Calculated properties

O-site F dopant in a-InGaZnO4 (270 K/ps quench), oxygen position formerly bound to gallium at 1.88 and 1.91 Å, zinc at 2.09 Å and indium at 2.28 Å, Fermi level at the bottom of the conduction band, relative to half a molecule each of F2 and O2 by HSE06 (relaxed in HSE06) (remark: a learned potential made the glass; not checked against measurements; one site in one model; may include the glass's own relaxation; the ion has left its site, so it's more like an interstitial near a neutral vacancy; includes a lasting rearrangement of the glass) => charged-state formation energy (q = -1) 0.62 eV
monoclinic zirconium oxide, interstitial Ru atom (Ru_i) by HSE06 => d_min(Ru–O), q = -2 2.01 angstrom
bare (111)-oriented copper surface, surface Cu atom (bonded to 9 Cu, and to Ru of the adsorbate; level with the adsorbate-free surface's top heavy atom) beside the adsorbed product of the step RuO4 → RuO3* + O*, adsorption density 1.14 nm⁻² by r2SCAN+rVV10 (remark: the product may have lower forms) => length of the shortest copper–copper bond 2.42 angstrom, largest bond length d(Cu–Cu) 2.65 angstrom, distance from surface Cu to the bonded Ru atom of the adsorbate 2.50 angstrom
bare (111)-oriented rhodium surface, surface Rh atom (bonded to 9 Rh, and to C of the adsorbate; 0.1 Å above the adsorbate-free surface's top heavy atom) beside intact adsorbed Ru(EtCp)2, adsorption density 1.01 nm⁻² by r2SCAN ΔSCF on r2SCAN+rVV10 geometries (remark: its lab check passed, but had no case like this; partly dissociated, with a bond stretched by over 18%) => binding energy Eb of the rhodium 3d5/2 level with respect to the Fermi energy after calibration to one experimental line 307.05 eV, Rh 3d5/2 binding energy shift relative to the substrate peak -0.17 eV, initial-state Rh 3d5/2 chemical shift referenced to the substrate signal -0.40 eV, final-state contribution to the Rh 3d5/2 core-level shift relative to the substrate peak 0.23 eV
Sc-substituted m-phase HfO2 (P21/c) with a Sc cation fraction of 6.25% and a compensating O-vacancy fraction of 1.56%, lattice-matched to the polar phase's (111) plane under -2% biaxial strain, own minimum-energy orientation, cation disorder from a single Hf30Sc2O63 SQS by LDA (remark: not checked against measurements; the monoclinic phase is strongly distorted) => shortest edge length of the pseudo-cubic unit cell 4.982 angstrom, second-longest pseudocubic lattice parameter 5.091 angstrom, max(apc, bpc, cpc) 5.267 angstrom
electron-attachment-induced cleavage of vapor-phase RhF2(OH) into neutral RhF(OH) and the atomic fluorine anion by B2GP-PLYP-D3(BJ)//ωB97X-D3(BJ) (remark: not checked against measurements) => thermochemical reaction threshold ΔE(0 K) -0.38 eV
near-interface C dangling bond backed by three Si, SiO2 on the polar faces of 4H-SiC, model 4, 0.8 Å into the 4H-SiC from interface 2, the C face, (000-1), of 4H-SiC against SiO2, total charge 0, reaction: C• + H2 → C-H + H by RPBE + transition-state theory with a kT/h prefactor (remark: one path at one site in one model; the same calculation in HSE06 missed its lab check) => decadic logarithm of the forward rate constant in 1/s, corrected for zero-point energy, at 125 °C 7.1, decadic logarithm of the forward rate constant in 1/s, corrected for zero-point energy, at 400 °C 9.7, common logarithm of the zero-point-corrected back-reaction rate in s⁻¹ at 125 °C 8.4, common logarithm of the zero-point-corrected back-reaction rate in s⁻¹ at 400 °C 10.5
free pair of neutral iron and osmium atoms, lowest state found, V(r)/(Z_1Z_2e²/4πε_0r) by scalar-relativistic r2SCAN (remark: not checked against measurements; lacks spin-orbit coupling, which matters here) => screening function at r = 1.6 Å 0.000129, screening function at r = 1.8 Å -7.5e-05, screening function at r = 2 Å -0.000187
the reaction HCN* → CN* + H* on Al-terminated γ-TiAl(110) by optB88-vdW//rev-vdW-DF2 (remark: not checked against measurements) => reaction energy for separately adsorbed reactants and products 0.08 eV
amorphous HfO2 film surface with an areal OH density of 6.7/nm², dichlorobis(cyclopentadienyl)hafnium adsorbed on a full inhibitor layer of aniline (bound by aniline + OH* → C6H6N* + H2O; 4.2 per nm²), 1.19 nm² supercell by transition-state theory on optB88-vdW//r2SCAN+rVV10 (remark: not checked against measurements; one patch of a glass that a learned potential made; with estimated vibrations) => activation energy for molecular desorption from the Arrhenius equation at 250 °C 0.78 eV, log10(k_des/s⁻¹) for molecular desorption at 150 °C 8.3, log10(k_des/s⁻¹) for molecular desorption at 250 °C 10.1, log10(k_des/s⁻¹) for molecular desorption at 350 °C 11.3
gaseous CHFCl, name: chlorofluoromethyl radical by B2GP-PLYP-D3(BJ)//ωB97X-D3(BJ) (remark: not checked against measurements) => VIE 9.24 eV, electron affinity (vertical) -0.05 eV, anion VDE 2.25 eV
SiO2 on Si3N4, Si atom (bonded to 3 O at 1.70 to 1.74 Å; 1.7 Å from the defect's centre; 1.7 Å into the amorphous SiO2 from the interface) at an O vacancy (charge -1; spin moment 1 μB; 2.7 Å into the amorphous SiO2 from the interface) in a stack by r2SCAN ΔSCF on HSE06 geometries (remark: atoms' shifts narrowly missed their lab check; one small model of the interface; the mean of any spin-split line; the frozen core made Si's shifts 12% too large in test molecules; includes this model's interface dipole) => Si 2p XPS peak shift toward higher binding energy from the average position inside the amorphous Si3N4 before the defect is introduced -1.44 eV
a-In-Ga-O (cation ratio In:Ga = 1:2), Ga atom (bonded to 5 O; to 6 O without the defect; 2.16 Å from the defect) at an O vacancy holding one H (charge -1; as H on metal; the missing O was bonded to 4 Ga; nearest metals Ga at 1.7 Å, Ga at 2.0 Å, Ga at 2.2 Å, Ga at 2.2 Å and Ga at 3.3 Å) by LAK on r2SCAN geometries (remark: such values missed their lab check; a learned potential made the glass; it may ionize in a larger cell; metals trap two of the electrons, and in HSE06 such forms are almost never as stable as charge +1) => ⁷¹Ga quadrupole coupling C_Q (eQV_zz/h) -18.7 MHz
non-crystalline In–Ga–Zn oxide with [In]:[Ga]:[Zn] = 2:1:1, In atom (bonded to 6 O; to 5 O without the defect; 3.65 Å from the defect) at an O vacancy holding one H (charge -1; as H on metal; the missing O was bonded to 1 In, 1 Ga and 2 Zn; nearest metals In at 1.8 Å, Zn at 2.0 Å, Zn at 2.3 Å, Ga at 2.7 Å and Ga at 3.5 Å) by r2SCAN (remark: such values missed their lab check, which had only other elements; a learned potential made the glass; it may ionize in a larger cell; metals trap two of the electrons, and in HSE06 such forms are almost never as stable as charge +1) => indium-115 quadrupolar coupling C_Q 191 MHz, quadrupolar asymmetry 0.51
a-Al2O3-coated a-InGa3Zn2O8, O atom (bonded to 1 H at 0.96 Å, 1 Ga at 1.85 Å and 1 Zn at 2.16 Å; bonded to the added H; 0.8 Å into the amorphous InGa3Zn2O8 from the interface) at interstitial H (charge +1; 0.7 Å into the amorphous InGa3Zn2O8 from the interface) in a stack by HSE06 ΔSCF (remark: atoms' shifts narrowly missed their lab check; one small model of the interface; includes a wider rearrangement of the stack) => O 1s XPS peak shift toward higher binding energy from the average position inside the amorphous InGa3Zn2O8 before the defect is introduced 1.35 eV
hydroxylated α-Al2O3(0001) (15.3 bridging OH/nm²), band of the antisymmetric Si-Cl stretch of Cl bonded to Si (mixed with the skeletal bend at Si bonded to three Cl and O; 2 modes per cell) at the reacting site after the step O-H* + SiCl4 → O-SiCl3* + HCl, cell area 1.4 nm² by PBEsol (remark: not checked against measurements; the product may have lower forms; less sure, as it couples to atoms that were held; rough, from few k-points) => IR intensity per cell summed over both in-plane directions 740 km/mol